First-principles data

According to DFT-r2SCAN, SnO2 (P42/mnm) with Pb on 4.17% of the Sn sites (1.1×10²¹ cm⁻³) (periodic array of neutral dopants, at the undoped r2SCAN lattice, no spin-orbit coupling) (remark: not checked against measurements) has a band velocity relative to the undoped band's (corrected for the array's band folding, conduction band, at the level that one electron per dopant would reach) of 0.96, a spectral weight kept by the unfolded band (conduction band, at the level that one electron per dopant would reach) of 79 %, a share of the band on Pb (conduction band, at the level that one electron per dopant would reach) of 15 % and a share of the band on the replaced atom before doping (conduction band, at the level that one electron per dopant would reach) of 2.2 %.